1. BeSnS₂ (space group Cm, monoclinic), 2D sheet, 4-layer-thick film: r2SCAN+D3(BJ) (remark: doubtful) ionization energy 6.27 eV
2. PtMoS₃Se (space group Pm, monoclinic), 2D sheet, 1L: r2SCAN+rVV10 (remark: doubtful) ionization energy 6.00 eV
3. LaAuO2 (space group R-3m), (11-20) surface, 3.9 Å film: PBEsol+D3 ionization energy 4.50 eV
4. Ge₃C(112̄0) surface (space group P3m1, trigonal), 7.1-Å-thick slab: PBE+D3(BJ) ionization energy 4.35 eV
5. HfNb₂O₆(001) surface (space group P4₂/mnm, tetragonal), 17.9-Å-thick slab: PBEsol (remark: doubtful: the cells may differ in a second way, such as a distortion that only some of them made, so their differences needn't come from the stated change) ionization energy 4.12 eV
6. molybdenum disulfide, 2D sheet: HSE06 ionization energy 6.41 eV
7. arsenic (space group Cmce, orthorhombic), 2D sheet, 1L: rev-vdW-DF2 ionization energy 4.54 eV
8. rutile germanium dioxide(001) surface (space group P4₂/mnm, tetragonal), 4.3-Å-thick slab: PBEsol ionization energy 6.88 eV
9. Li2AgCl3 (space group Immm), (010) surface, 13.1 Å film: PBE ionization energy 5.46 eV
10. h-magnesium oxide(101̄0) surface, 12.2-Å-thick slab: PBE ionization energy 5.24 eV; vs measured: MgO (Fm-3m): ionisation energy = 9.1 eV (UPS)
11. beta-gallium oxide(100) surface (space group C2/m, monoclinic), 18.2-Å-thick slab: HSE06@PBE ionization energy 8.38 eV
12. SnGe (space group F-43m), (110) surface, 10.8 Å film, hydrogen-capped: PBE ionization energy 4.42 eV
13. anatase-type zirconia(001) surface, 5.3-Å-thick slab: PBE ionization energy 5.89 eV
14. arsenic telluride (space group C2/m, monoclinic), 2D sheet, 2-layer-thick film: r2SCAN+D3(BJ) ionization energy 4.87 eV
15. Sb2S2BrI, sheet: PBE ionization energy 5.53 eV
16. wurtzite aluminum antimonide(101̄0) surface, 15.0-Å-thick slab: AM05 ionization energy 4.63 eV; vs measured: AlSb (phase not stated): ionisation energy = 5.22 eV (photothreshold)
17. ordered SnSe₀.₅S₁.₅ (space group P3̄m1, trigonal), 2D sheet, 2-layer-thick film: vdW-DF-cx ionization energy 6.43 eV
18. 2H-germanium(0001) surface, film thickness: 9.9 Å, termination: H: r2SCAN ionization energy 4.41 eV
19. SnCdSeTe (space group R3m), (11-20) surface, 4.3 Å film: r2SCAN ionization energy 5.26 eV
20. Ca₂NI(112̄0) surface (space group R3̄m, rhombohedral), 3.8-Å-thick slab: PBE ionization energy 3.33 eV
21. In5GaSe6 (space group Cm), sheet, 2 layers: LDA (remark: doubtful) ionization energy 5.54 eV
22. silica, (100)-cut slab, roughly 8 angstroms thick: LDA ionization energy 8.68 eV
23. GaAl2P2As (space group P3m1), (11-20) surface, 5.9 Å film: PBE ionization energy 5.30 eV
24. LaScTe3 (space group P3m1), sheet, 2 layers: HSE06 (remark: doubtful) ionization energy 3.87 eV
25. cubic boron arsenide(110) surface, 10.1-Å-thick slab: HSE06@PBE ionization energy 5.49 eV
26. Sn₃S₂Se₄ (space group Cm, monoclinic), 2D sheet, 1L: r2SCAN (remark: doubtful) ionization energy 6.28 eV
27. ordered ScSbSe₀.₅Te₂.₅(010) surface (space group Cm, monoclinic), 8.0-Å-thick slab: PBE ionization energy 4.78 eV
28. chalcopyrite copper aluminum disulfide(110) surface, 7.5-Å-thick slab: r2SCAN+D3(BJ) ionization energy 5.67 eV
29. ordered ZnS₀.₅Te₀.₅(112̄0) surface (space group P3m1, trigonal), 4.0-Å-thick slab: PBEsol ionization energy 5.89 eV
30. WSeTe, neutral point defect v_Se in a sheet, 36-atom host supercell: revPBE (remark: doubtful) ionization energy 5.27 eV
31. lautite (CuAsS), (100) surface, 11.3-Å-thick slab: BLYP ionization energy 4.14 eV
32. InSc₅N₆(010) surface (space group Cmmm, orthorhombic), 13.7-Å-thick slab: PBE ionization energy 3.91 eV